Calculations on monoclinic AlB2O6Y [No. 15] with DFT (r2SCAN) yield an atomic volume of 9 Å^3/atom.